Computed values

r2SCAN+D3(BJ)-ATM run on strontium orthogermanate (Fddd), (010)-oriented surface, 5.2 Å thick finished: calculated smallest direct gap = 3.421 eV
hybrid DFT (HSE06) run on Cd1 Hg2 Te5 Zn2 (I-4m2), (100)-oriented surface, 6.7 Å thick finished: electron affinity = 3.74 eV
DFT (r2SCAN) run on MnRu3 (Pmmn), (100) surface, 8.3 Å film (remark: doubtful) finished: mean distance to the nearest neighbour = 2.594 Å, distance between the film's outermost nuclei = 6.702 Å, shortest distance between two atoms = 2.576 Å
DFT (r2SCAN) run on Ba2 Co2 La1 O8 Ta1 (P4/mmm), Va_Ba^{×} defect, 28-atom supercell finished: mean outward shift of the defect site's first shell of neighbours = 0.035 Å, largest shift of a host atom = 0.168 Å
DFT (PBEsol) run on In4PAs3 (R-3m) finished: density of states within about 0.2 eV of the Fermi level = 0.558 states/eV per atom
r2SCAN-L run on Ir4CuAl3 (Fmmm) (remark: doubtful) finished: density of states within about 0.4 eV of the Fermi level = 0.380 states/eV per atom
optB88-vdW run on Cu2 Li1 Si1 (Fm-3m), (110)-oriented surface, 6.0 Å thick (remark: doubtful: it includes the strain energy of another functional's geometry) finished: surface energy = 1.34 J/m2
hybrid DFT (HSE06) run on Ni1 Sb1 Sn1 (R-3m), In_Sn defect, 12.5% In-doped finished: density of states within about 0.4 eV of the Fermi level = 0.380 states/eV per atom
SOGGA run on Ti6CO2 (Pnnm) finished: density of states within about 0.4 eV of the Fermi level = 0.759 states/eV per atom
HSEsol run on Rh3 Si1 (I4/mcm), (101)-oriented surface, 8.6 Å thick finished: work function = 4.96 eV
hybrid DFT (HSE06) run on BSi2P (I-42d), Al substituting for B, 1 in 10 finished: calculated widest gap near the Fermi level = 0.901 eV, calculated gap between filled and empty levels = 0.901 eV
hybrid DFT (HSE06) run on ordered Mg0.25Zn0.75Te (P3m1) finished: energy of formation = -0.71 eV/atom